{"compound": "monoclinic ordered Sr0.5Ca0.5Ni2F6", "space_group": "C2/m", "method": "CHGNet 0.3.0+D3(BJ) (machine-learned potential)", "volume [Å^3/atom]": 13.4}
{"compound": "orthorhombic BaSrSi(100)", "space_group": "Pnma", "system": "16.8 Å thin film", "method": "SG4", "E_vac − E_CBM [eV]": 1.60}
{"compound": "kaliochalcite (KH3Cu2S2O10)", "system": "neutral interstitial S, 36-atom simulation cell", "method": "hybrid DFT (HSE06)", "calculated E_gap (HOMO-LUMO) [eV]": 2.196, "total magnetization of the cell [μB]": 4, "largest atomic spin magnetic moment [μB]": 0.800}
{"compound": "Co2HfSi2", "space_group": "I4/mmm", "system": "Ir substituting for Co, 1 in 10", "method": "DFT (PBEsol)", "energy of substitution [eV]": -0.05}
{"compound": "half-Heusler ZrPdGe", "space_group": "F-43m", "system": "(110) surface, 4.3 Å film", "method": "DFT (r2SCAN)", "remark": "doubtful", "calculated band-gap energy [eV]": 0.36}
{"compound": "PtBr3", "space_group": "C2/c", "method": "DFT (PBEsol)", "remark": "doubtful", "harmonic average of the effective mass of holes over crystal directions [m0]": 1.606}
{"compound": "hexagonal Fe7Co(11-20)", "space_group": "P-6m2", "system": "3.6 Å thin film", "method": "DFT (LDA)", "remark": "doubtful: it includes the strain energy of another functional's geometry", "surface formation energy [J/m2]": 4.52}
{"compound": "VGa2Al8", "space_group": "P-1", "system": "(001) surface, 13.9 Å film", "method": "DFT (r2SCAN)", "near-Fermi-level density of states (DOS, window half-width ≈ 0.2 eV) [states/eV per atom]": 0.511}
{"compound": "orthorhombic In4Al3Sb7", "space_group": "Imm2", "system": "Cd at the In position (site 2 of 2), 1/8 substitution", "method": "DFT (r2SCAN)", "calculated E_gap (HOMO-LUMO) [eV]": 0.000}
{"compound": "monoclinic Cs2TeO2F4(010)", "space_group": "C2/m", "system": "6.3 Å thin film", "method": "r²SCAN+D4", "remark": "doubtful: it includes the strain energy of another functional's geometry", "surface formation energy [J/m2]": 0.26}
{"compound": "triclinic AuSbS2(001)", "space_group": "P-1", "system": "11.9 Å thin film", "method": "DFT (PBEsol)", "calculated Eg^dir [eV]": 1.088}
{"compound": "MgY2HfO6", "space_group": "P21/c", "system": "(010) surface, 8.5 Å film", "method": "DFT (PBEsol)", "calculated Eg^dir [eV]": 3.205}